Computed values

amorphous SiO2 with 4.1×10¹⁴ OH/cm², reaction O-H* + Ru(acac)2(CO)2 → O-Ru(acac)(CO)2* + Hacac (Ru(acac)2(CO)2 = bis(acetylacetonato)dicarbonylruthenium) at a full inhibitor layer of acetic acid (bound by AcOH + OH* → C2H3O2* + H2O; 3.4 per nm²), less one molecule per cell,, 1.45 nm² cell
functional: r²SCAN+rVV10
remark: one patch of a glass that a learned potential made; the slab has a lower form
Bader net atomic charge of the reacting H at the saddle point: 0.68 e
Bader net atomic charge of the reacting Ru at the saddle point: 1.41 e

hydroxylated m-HfO2(-111) with 2.3 terminal and 2.3 bridging OH groups per nm², reaction O-H* + SiH2(NEt2)2 → O-SiH2(NEt2)* + HNEt2 (first ligand exchange), 1.31 nm² cell
functional: r²SCAN+rVV10
remark: the reference surface relaxed to a lower form
Bader net atomic charge on the reacting H atom, transition state: 0.58 e
Bader net atomic charge on the reacting Si atom, transition state: 3.08 e
Bader net atomic charge on the reacting N atom, transition state: -1.42 e